Calculated properties

Q: What does r²SCAN+rVV10 give for K4ZnP2 (R-3m)?
A: The 11 component of the elastic stiffness tensor in Voigt notation is 35.0 GPa, the 12 component of the elastic stiffness tensor in Voigt notation is 12.0 GPa, the 13 component of the elastic stiffness tensor in Voigt notation is 8.6 GPa, the 33 component of the elastic stiffness tensor in Voigt notation is 47.7 GPa, the 44 component of the elastic stiffness tensor in Voigt notation is 4.9 GPa and the 14 component of the elastic stiffness tensor in Voigt notation is -0.5 GPa.

Task: estimate the r2SCAN result for Ti₂Nb₈Mo (C2/m).
Answer: 11 component of the elastic stiffness tensor in Voigt notation 223 GPa, 12 component of the elastic stiffness tensor in Voigt notation 145 GPa, 13 component of the elastic stiffness tensor in Voigt notation 130 GPa, 22 component of the elastic stiffness tensor in Voigt notation 227 GPa, 23 component of the elastic stiffness tensor in Voigt notation 139 GPa and 33 component of the elastic stiffness tensor in Voigt notation 237 GPa